First-principles data

Within scalar-relativistic Hartree-Fock, an isolated pair of neutral V and Au atoms (lowest electronic state found, relative to the separate atoms) (remark: not checked against measurements) is found to have an interatomic potential at 0.7 Å of 731.9 eV, an interatomic potential at 0.8 Å of 425.2 eV, an interatomic potential at 0.9 Å of 256.9 eV, an interatomic potential at 1 Å of 160.1 eV, an interatomic potential at 1.1 Å of 101.8 eV and an interatomic potential at 1.2 Å of 66.07 eV.

Within PBEsol, the Σ9 (111)/(-1-15)[1-10] asymmetric tilt grain boundary in rock-salt TaC (remark: not checked against measurements) is found to have a separation work of 4.46 J m⁻².

the gas-phase dissociation BF3(SMe2)⁻ (in loosely held pieces) → BF2(SMe2)⁻ (as loosely held pieces) + F was studied in ωB97M-V//ωB97X-D3(BJ) (remark: not checked against measurements), where its D(0 K) equals 6.53 eV.

Within PBEsol on HSE06 geometries, a substitutional sulfur impurity at the oxygen site in alpha-quartz silicon dioxide (charge +1, spin 1/2, about C1 symmetry, nucleus: O with 2 Si at 1.62 Å, 3.31 Å from the atom with the most spin) is found to have a ¹⁷O isotropic hyperfine coupling constant of -5.08 MHz, an electron–nuclear dipolar coupling constant T for ¹⁷O (A∥ = A_iso + 2T) of -2.77 MHz, a ¹⁷O nuclear quadrupole coupling e²Qq/h of -4.97 MHz and an integrated spin magnetization in the atom's Voronoi volume of 0.020 electrons.

the acidic hydrolysis of Ge(OH)3-F with H3O⁺ in aqueous solution (Ge–F bond scission) (3 extra explicit H2O, [etchant] = 1 M, associative pathway) was studied in PBE0-D3(BJ)/SMD//B3LYP-D4 (remark: this method missed its lab check; probably too high, as the hydronium must stay beside the bond), where its ΔG of the reactant complex vs. separated reactants (25 °C) equals 25.0 kJ/mol, its ΔG of TS1 for Ge-O bond formation at 25 °C with respect to the separate reactants equals 38.1 kJ/mol, its relative Gibbs energy of the intermediate adduct (25 °C, separated reactants taken as zero) equals 33.1 kJ/mol, its Gibbs free energy ΔG at 25 °C of the second transition state, involving cleavage of the Ge–F bond and 2 hydrogen transfers, referenced to infinitely separated reactants equals 66.6 kJ/mol and its free energy of the product complex with respect to the isolated reactants at 25 °C equals 32.9 kJ/mol.

Within HSE06 on r2SCAN geometries, a Zn atom (bonded to 4 O; 3.97 Å from the defect) at interstitial H (charge +1; as a hydroxyl; nearest metals Zn at 2.4 Å, Zn at 2.6 Å, In at 2.6 Å, In at 2.8 Å and In at 3.0 Å) in In-Zn-O in the amorphous phase (In:Zn at. ratio 1:1) (remark: such values missed their lab check; a learned potential made the glass) is found to have a ⁶⁷Zn C_Q of 16.9 MHz.

Within CCSD(T)//ωB97X-D3(BJ), gaseous BBrI2 (name: bromodiiodoborane) is found to have a vertical ionization energy of 9.47 eV.

hydrogen at the Σ13 (431) symmetric tilt boundary about the [-111] axis in fcc copper (interstitial, 3.07 solute atoms/nm²) was studied in r2SCAN + Landauer transport (remark: this method missed its lab check on pure metals' clean boundaries; the solute changed the boundary's structure; may not be converged), where its increase in resistance-area product over the clean boundary equals 0.076 fΩ m², its areal resistance equals 0.218 fΩ m², its mean electron reflectance equals 20.1 % and its area-normalized Landauer conductance equals 0.9241 ×10¹⁵ S/m².